Computed values

At the DFT-PBEsol level, antiperovskite Sc₃BIn (remark: doubtful: differences from other cells or methods may come from unequal k-meshes, smearings or other settings) shows a GH of 58.10 GPa, a Young's modulus (Voigt–Reuss–Hill average) of 141.4 GPa, an elastic stiffness coefficient c11 of 171.6 GPa, an elastic stiffness coefficient c12 of 39.00 GPa, an elastic stiffness coefficient c44 of 53.18 GPa and a ν_VRH of 0.217.
At the PET-OMat-S (machine-learned potential) level, Ga1 In1 N1 Sb1 in Pmm2 shows a GH of 17.02 GPa and a Young's modulus (Voigt–Reuss–Hill average) of 46.69 GPa.
According to SevenNet-0 (machine-learned potential), Cu2 O5 Zn3 in R3m has a GH of 26.18 GPa, a Young's modulus (Voigt–Reuss–Hill average) of 73.48 GPa, an elastic stiffness coefficient c11 of 182.3 GPa, an elastic stiffness coefficient c12 of 116.4 GPa, an elastic stiffness coefficient c13 of 92.35 GPa and an elastic stiffness coefficient c33 of 177.6 GPa.
According to GFN1-xTB (tight binding), B2 N1 P1 in P6̄m2 (remark: doubtful: it relaxed to a cell whose proportions differ from the given one's by over 8%) has a GH of 18.17 GPa, a Young's modulus (Voigt–Reuss–Hill average) of 51.61 GPa, an elastic stiffness coefficient c11 of 402.7 GPa, an elastic stiffness coefficient c12 of 392.1 GPa, an elastic stiffness coefficient c13 of 12.02 GPa and an elastic stiffness coefficient c33 of 30.93 GPa.
According to PET-OMat-S+D3(BJ) (machine-learned potential), YIn5N6 in P-3m1 has a GH of 92.15 GPa, a Young's modulus (Voigt–Reuss–Hill average) of 230.9 GPa, an elastic stiffness coefficient c11 of 298.2 GPa, an elastic stiffness coefficient c12 of 96.90 GPa, an elastic stiffness coefficient c13 of 79.51 GPa and an elastic stiffness coefficient c33 of 294.0 GPa.
According to DFT-PBE, MgGeN₂ (magnesium germanium nitride) in R3m has a GH of 68.76 GPa, a Young's modulus (Voigt–Reuss–Hill average) of 175.1 GPa, an elastic stiffness coefficient c11 of 243.9 GPa, an elastic stiffness coefficient c12 of 86.30 GPa, an elastic stiffness coefficient c13 of 52.78 GPa and an elastic stiffness coefficient c33 of 288.6 GPa.
According to SevenNet-0 (machine-learned potential), CaPbZr2O6 in Amm2 has a GH of 45.34 GPa, a Young's modulus (Voigt–Reuss–Hill average) of 118.1 GPa, an energy relative to the P4/mmm phase of -82.68 meV per atom, a ν_VRH of 0.302, a polycrystalline longitudinal sound velocity of 5.161 km/s and an aggregate shear-wave velocity VS of 2.747 km/s.
According to SevenNet-0 (machine-learned potential), Co1 Ge1 W1 in P6̄2m has a GH of 46.19 GPa, a Young's modulus (Voigt–Reuss–Hill average) of 130.3 GPa, an elastic stiffness coefficient c11 of 295.1 GPa, an elastic stiffness coefficient c12 of 211.2 GPa, an elastic stiffness coefficient c13 of 220.6 GPa and an elastic stiffness coefficient c33 of 284.6 GPa.
According to SevenNet-0+D3(BJ) (machine-learned potential), MgGeO₃ (magnesium metagermanate) in R32 has a GH of 90.66 GPa, a Young's modulus (Voigt–Reuss–Hill average) of 231.5 GPa, an elastic stiffness coefficient c11 of 301.6 GPa, an elastic stiffness coefficient c12 of 133.5 GPa, an elastic stiffness coefficient c13 of 96.04 GPa and an elastic stiffness coefficient c33 of 302.9 GPa.
According to r²SCAN+D3(BJ)-ATM, ordered Sn₁.₅Ge₁.₅N₄ in R3̄m has a GH of 143.1 GPa, a Young's modulus (Voigt–Reuss–Hill average) of 350.9 GPa, an elastic stiffness coefficient c11 of 419.4 GPa, an elastic stiffness coefficient c12 of 115.3 GPa and an elastic stiffness coefficient c13 of 96.61 GPa.
According to MACE-MPA-0 (machine-learned potential), LiInO₂ (lithium indium oxide) in P6̄m2 has a GH of 39.93 GPa, a Young's modulus (Voigt–Reuss–Hill average) of 107.7 GPa, a ν_VRH of 0.348, a polycrystalline longitudinal sound velocity of 5.871 km/s, an aggregate shear-wave velocity VS of 2.835 km/s and a θD from the mean sound velocity of 405.1 K.
According to SevenNet-l3i5 (machine-learned potential), TaW2N3 in P-3m1 has a GH of 73.49 GPa, a Young's modulus (Voigt–Reuss–Hill average) of 200.6 GPa, an elastic stiffness coefficient c11 of 361.2 GPa, an elastic stiffness coefficient c12 of 246.9 GPa, an elastic stiffness coefficient c13 of 92.29 GPa and an elastic stiffness coefficient c33 of 653.2 GPa.